With PBEsol on rescaled r²SCAN geometries, we obtain for an interstitial Cl atom in tetragonal TiAlN2 in I4_1/amd (Cl pushes one N aside and takes its lattice position, HCl/H2 atmosphere at 1 bar of each gas, barring compound formation) (remark: not checked against measurements; the small cell strains the interstitial, raising its energy) a log₁₀ c_eq (dissolved Cl atoms per host atom, T = 100 °C) of -113.1, a log₁₀ c_eq (dissolved Cl atoms per host atom, T = 400 °C) of -64.9 and a log₁₀ c_eq (dissolved Cl atoms per host atom, T = 800 °C) of -42.5.

With DFT-r2SCAN, we obtain for interstitial Cl in TiAl in P4/mmm (under 1 bar each of HCl and H2, if no compound forms) (remark: not checked against measurements; run without spin, though r2SCAN would give the crystal moments) a log₁₀ c_eq (dissolved Cl atoms per host atom, T = 100 °C) of -46.8, a log₁₀ c_eq (dissolved Cl atoms per host atom, T = 400 °C) of -28.4 and a log₁₀ c_eq (dissolved Cl atoms per host atom, T = 800 °C) of -19.7.